Simulation summary

We ran RPA@r²SCAN on tetragonal AuAg [I4$_{1}$/amd, tetragonal] (initial structure Fddd) and found that its energy of formation is -0.1 eV per atom. Experimentally, Ag0.5Au0.5 (alloy, Fm-3m) has a formation enthalpy of -0.95 kcal/mol (solid solution).